We ran MACE-MPA-0 (machine-learned potential) on In3GaSbP3 (#160) and found that its ΔE_f is -0.20 eV per atom.
When CsCoCl3 (#194) is calculated with optB88-vdW (remark: doubtful: it includes the strain energy of another functional's geometry), the ΔE_f is -1.44 eV per atom.